Computed values

According to r2SCAN+rVV10, Ti2SiAsTe2 [P-4m2] has a K0 of 52 GPa.

At the r2SCAN level, Ba2SrNb5O15 [P4/mbm] shows an average QTAIM charge of Ba of 1.66 e, an average QTAIM charge of Sr of 1.64 e, an average QTAIM charge of Nb of 2.84 e and an average QTAIM charge of O of -1.28 e.

At the r2SCAN level, TbDy2YN4 [P2/m] shows a splitting of the top two valence bands of 0.00 eV.

At the r2SCAN level, Hf6ZnAl2 [P-62m] shows a formation energy per atom of -0.3 eV atom⁻¹.